First-principles data

Within SCAN+rVV10, a (110)-oriented surface of rutile molybdenum(IV) oxide (P4₂/mnm, No. 136) (3.5 Å slab) is found to have an electron work function of 5.72 eV. Experiment gives MoO2 (P21/c) a work function of 5.9 eV (photoemission spectroscopy).
Within r²SCAN+D3(BJ)-ATM, a neutral vacant O site (Va_O) (1-fold site) in ordered Rb₀.₅K₀.₅IO₃ (Pm, No. 6) (30 atoms per supercell, pure elements as reference) is found to have a ΔE_f of 1.75 eV.
Within DFT-r2SCAN, a (100)-oriented surface of Ni₅V (Cmmm, No. 65) (3.5 Å slab) is found to have a mean NN distance of 2.339 Å, a slab thickness between the outermost nuclei of 1.926 Å and a separation of the closest pair of atoms of 2.321 Å.
A (101)-oriented surface of ZnMg₂Ba₃ (P4/mmm, No. 123) (11.7 Å slab) was studied in DFT-PBEsol, where its surface energy σ equals 0.54 J/m².
A Hg-on-Ga substitution (Hg_Ga) in Ga₂Ru₃Mg₃B (P31m, No. 157) (on 1 of 6 sublattice sites) was studied in DFT-HSE06 (remark: doubtful: it includes the strain energy of another functional's geometry), where its substitutional energy equals 1.32 eV.
Within EAM (force field), Cu₄Pt₅Pd (P2/m, No. 10) is found to have a mean atomic volume of 13.6 Å³/atom.
A (100)-oriented surface of FeScSi (P4/nmm, No. 129) (7.8 Å slab) was studied in DFT-PBEsol, where its magnetization M equals 0.19 μ_B/atom.
CuCrS2 (R3m) was studied in DFT-r2SCAN, where its magnetization M equals 0.75 μ_B/atom.
The (110) surface of Au4Ag7Sb (C2/m) (11.2 Å film) was studied in DFT-r2SCAN, where its density of electronic states g(E) within roughly 0.2 eV on either side of the Fermi level equals 0.257 states/eV per atom.
Within DFT-PBEsol, Ge2Si5C (Amm2) is found to have a cell parameter a of 3.666 Å, a b of 7.481 Å and a c-axis lattice parameter of 10.51 Å.
Within DFT-r2SCAN, ZrBi₂SrO₆ (R3, No. 146) (remark: doubtful: the cell is unstable against strain in DFT) is found to have an elastic stiffness c11 of 118.6 GPa, an elastic stiffness c12 of 110.4 GPa, an elastic stiffness c13 of 39.54 GPa, an elastic stiffness c33 of 85.96 GPa and an elastic stiffness c44 of 23.55 GPa.
Within DFT-r2SCAN, the (10-10) surface of V5Cr (P63/mmc) (4.3 Å film) is found to have a mean NN distance of 2.261 Å, a slab thickness between the outermost nuclei of 2.499 Å and a separation of the closest pair of atoms of 2.117 Å.
Within DFT-r2SCAN, Nb substituting for Ta in LaTa4O12 (Im-3m) (1 in 8) is found to have a cell parameter a of 7.881 Å, an average distance from the dopant site to its 6 nearest neighbors of 1.973 Å and a relative variation of the volume per atom of 0.032 %.
A Cd-on-Ga substitution (Cd_Ga) in Ga₂Pt₉Cr (P4/mmm, No. 123) (on 1 of 8 sublattice sites) was studied in PET-OMat-S (machine-learned potential), where its substitutional energy equals 0.99 eV.
The (010) surface of Pb3CdSSe3 (Cm) (8.4 Å film) was studied in HISS, where its calculated minimum direct energy gap equals 2.422 eV.
Within DFT-r2SCAN, MnSn4Te5 (I4) is found to have a maximum local spin moment of 4.418 Bohr magnetons.